Formula & Symmetry & System & Method & Arithmetic mean of the Voigt and Reuss shear moduli [GPa] & Hill-averaged Young's modulus [GPa] & Single-crystal elastic constant C11 [GPa] & Single-crystal elastic constant C12 [GPa] & Single-crystal elastic constant C13 [GPa] & Single-crystal elastic constant C33 [GPa] \\
\hline
tetragonal MnCo3Al2Ga2 & P4/mmm, #123 & 4 + 4 superlattice & PET-OMat-S (machine-learned potential) & 74.93 & 194.0 & 257.2 & 102.6 & 135.3 & 171.9 \\